DFT results

crystal & case & functional & remark & Ec − ε(+/-) [eV] & ε(+/-) − Ev [eV] \\
\hline
nitrogen-on-oxygen substitutional defect in InGaZnO4 (amorphous, low density, 4.75 g/cm³) & O site originally coordinated by Zn (2.06 Å) and two In (2.07 and 2.09 Å) & HISS & a learned potential made the glass; not checked against measurements, and a related check on crystals missed; one site in one model & 1.22 & 1.83 \\